| Crystal | Space group | Case | Method | Remark | Result |
|---|---|---|---|---|---|
| hexagonal HfSiC₂ | P6₃mc | - | r2SCAN | - | calculated minimum direct band gap 1.255 eV |
| Ag2In | P63/mmc | at 6 GPa | PET-OMat-S (machine-learned potential) | - | average volume per atom 18 Å^3/atom |
| orthorhombic titanium monosilicide | Cmmm | ε_biax = -0.8% in the (010) plane | PBE | - | lowest ω_opt(Γ) (< 0 if imaginary) 128.9 cm^-1 |
| trigonal RuIr₂Si₆ | P3̄m1 | - | LDA | - | DOS within ~0.2 eV of EF 0.472 states/eV per atom |
| rhombohedral MoSeTe | R3m | applied [11̄00]–[112̄0] shear of +6.75% | r2SCAN+rVV10 | without LO-TO splitting | ω_max(Γ) 320 cm^-1 |
| anti-Ruddlesden-Popper Sr₄P₂O | I4/mmm | - | PBE | - | average volume per atom 27 Å^3/atom |
| Sc3AlN4 | I4/mmm | - | PBE | - | average volume per atom 11 Å^3/atom |
| tetragonal CaCdO₂ | P4/mmm | ε_biax = +1.2% in the (001) plane | LDA | - | strain energy per atom 2.919 meV/atom; average in-plane stress (tensile positive) 3.128 GPa |